{"formula": "tetragonal ordered Zn0.5Hg0.5S", "sg": "No. 115", "xc": "LAK", "remark": "doubtful: it includes the strain energy of another functional's geometry", "mixing enthalpy with respect to F-43m ZnS and F-43m HgS [meV atom⁻¹]": 21.57}
{"formula": "cubic ordered Zn0.25Hg0.75S", "sg": "No. 215", "xc": "ωB97X", "remark": "doubtful: it includes the strain energy of another functional's geometry", "mixing enthalpy with respect to F-43m ZnS and F-43m HgS [meV atom⁻¹]": 11.26}